Calculated properties

HSE06 ΔSCF on r2SCAN+rVV10 geometries predicts that a surface Al atom (bonded to 3 O, and to O of the adsorbate; 0.4 Å above the adsorbate-free surface's top heavy atom) beside intact adsorbed AlMe2(OiPr) on bare α-Al2O3(0001) (coverage 0.73 per nm²) (remark: its lab check passed, but had no case like this; at best metastable, as a reacted form is lower) has an Al 2p3/2 core-level shift with respect to the substrate line of 0.25 eV.